We ran DFT-r2SCAN on a monovacancy next to a Ru substitutional in face-centered cubic Au (in the lowest-energy configuration along its migration path) and found that its local moment on the solute is 1.9 μB and its change in the total moment from the defect is 2.1 μB.

We ran RPBE on a Ge substitutional in Ni [Fm-3m, no. 225] and found that its local moment on the solute is 0.0 μB and its change in the total moment from the defect is -2.4 μB.

When a Sb substitutional in hcp Co is calculated with RPBE, the local moment on the solute is -0.1 μB and the change in the total moment from the defect is -3.5 μB.

When a Ta substitutional in 3C-Ag is calculated with DFT-r2SCAN, the local moment on the solute is 0.8 μB and the change in the total moment from the defect is 1.3 μB.

We ran DFT-PBEsol on a Ti substitutional in ferrite (Fe) and found that its local moment on the solute is -0.5 μB and its change in the total moment from the defect is -3.6 μB.

We ran RPBE on a Co substitutional in hcp Ti and found that its local moment on the solute is 0.7 μB and its change in the total moment from the defect is 0.8 μB.

When a Mn substitutional in Nb [Im-3m, no. 229] is calculated with RPBE, the local moment on the solute is 0.0 μB and the change in the total moment from the defect is 0.0 μB.

We ran RPBE on a monovacancy next to a Co substitutional in Rh [Fm-3m, no. 225] (in the lowest-energy configuration along its migration path) and found that its local moment on the solute is 1.9 μB and its change in the total moment from the defect is 2.7 μB.